DFT results

Compound, Symmetry, Method, Result
HgAtF, P-1, r2SCAN shifted to the HSE06 gap with spin–orbit coupling, theoretical onset–gap separation (E_onset − E_gap) 0.11 eV; threshold energy for direct absorption of 10 per micrometer 1.84 eV; α_direct at λ = 589 nm 13 per μm; ideal solar cell efficiency for a 0.5 μm thick absorber with direct absorption only 22.1 %
C26H20B2Cl2N4O4, P-1, r2SCAN+rVV10, electron occupation of the 2p subshell per oxygen atom 4.9; normalized first moment of the occupied O 2p projected density of states about the VBM -3.65 eV; electron occupation of the 2p subshell per nitrogen atom 3.5; normalized first moment of the occupied N 2p projected density of states about the VBM -4.35 eV; electron occupation of the 3p subshell per chlorine atom 5.1; normalized first moment of the occupied Cl 3p projected density of states about the VBM -2.99 eV
Na2CuMgCl5, Cmc21, r2SCAN shifted to the HSE06 gap, threshold energy for direct absorption of 1 per micrometer 4.47 eV; theoretical onset–gap separation (E_onset − E_gap) 0.65 eV; threshold energy for direct absorption of 10 per micrometer 6.30 eV; α_direct at λ = 589 nm 0.00 per μm; ideal solar cell efficiency for a 0.5 μm thick absorber with direct absorption only 0.0 %
Fe2Sn3, P-4c2, DFT (r2SCAN), DOS at the Fermi level 0.089 per eV per atom
orthorhombic NiPd₆Cu₅, Cmmm, DFT (r2SCAN), DOS at the Fermi level 0.33 per eV per atom
γ-SeO₂, -, r2SCAN+rVV10, m_h* (∥ c) 3.7 m_e; hole effective mass along the b axis 4.5 m_e; effective mass of holes in the a direction 5.2 m_e
tetragonal MgTa₂Ir₃, P4/mmm, DFT (r2SCAN), imaginary part of the interband dielectric function at 3 eV 21; imaginary part of the interband dielectric function at 5 eV 13
rhombohedral FrCmSe₂, R-3m, hybrid DFT (HSE06), theoretical VBM–CBM gap 2.58 eV